Computed values

compound & space group & theory & remark & atomic volume [Å3/atom] \\
\hline
V3NbS8 & #12 & r²SCAN & doubtful & 17.6 \\